{"compound": "NbSi2", "space_group": "P6222", "system": "C40 structure, in shear on (11-20) along [0001], other stresses relaxed", "method": "DFT (r2SCAN)", "length of the most stretched Si–Si bond at 17.5% shear strain [Å]": 2.700}